Computed values

- reaction Ir(hfac)(CO)2* → Ir(CO)2* + hfac* on Ir(111) precovered with 5.6 CO per nm², 1.61 nm² cell, hfac: hexafluoroacetylacetonate: harmonic transition-state theory on r2SCAN+rVV10//rev-vdW-DF2 (remark: the same calculation in rev-vdW-DF2 missed its lab check on clean surfaces' barriers; DFT didn't follow the whole path; may be too fast, as any rise to the separated fragments isn't counted) decadic logarithm of the forward rate coefficient in s⁻¹ at 200 °C 6.9, decadic logarithm of the forward rate coefficient in s⁻¹ at 300 °C 8.0, decadic logarithm of the forward rate coefficient in s⁻¹ at 400 °C 8.7, log10(reaction probability per collision from the gas) at 300 °C, site blocking by the layer ignored 0.0
- surface reaction N2H4(ads) → NH2NH(ads) + H(ads) on Cp-covered Rh(211) (1.7 Cp nm⁻²), lateral cell area: 1.78 nm²: harmonic transition-state theory on optB88-vdW//rev-vdW-DF2 (remark: the same calculation in rev-vdW-DF2 missed its lab check on clean surfaces' barriers; the search may have missed a lower arrangement of the layer) decadic logarithm of the forward rate coefficient in s⁻¹ at 200 °C 7.9, decadic logarithm of the forward rate coefficient in s⁻¹ at 300 °C 8.8, decadic logarithm of the forward rate coefficient in s⁻¹ at 400 °C 9.4, log10 of the reverse rate constant in s⁻¹ at 300 °C, per site at unit coverages 2.9
- H transfer from adsorbed HCOOH to the surface, leaving adsorbed HCOO, on Ru(0001) already bearing 1.9 MeCp ligands per square nanometer, lateral cell area: 1.59 nm²: harmonic transition-state theory on RPBE//rev-vdW-DF2 decadic logarithm of the forward rate coefficient in s⁻¹ at 200 °C 12.5, decadic logarithm of the forward rate coefficient in s⁻¹ at 300 °C 12.6, decadic logarithm of the forward rate coefficient in s⁻¹ at 400 °C 12.7, log10 of the reverse rate constant in s⁻¹ at 300 °C, per site at unit coverages 3.4
- HCOOH* → CHOH* + O* on Mo(110) already carrying 5.3 × 10¹⁴ I adatoms/cm², lateral cell area: 1.12 nm²: harmonic transition-state theory on r2SCAN+rVV10//rev-vdW-DF2 (remark: the same calculation in rev-vdW-DF2 missed its lab check on clean surfaces' barriers) decadic logarithm of the forward rate coefficient in s⁻¹ at 200 °C 11.7, decadic logarithm of the forward rate coefficient in s⁻¹ at 300 °C 12.0, decadic logarithm of the forward rate coefficient in s⁻¹ at 400 °C 12.2, log10 of the reverse rate constant in s⁻¹ at 300 °C, per site at unit coverages 1.6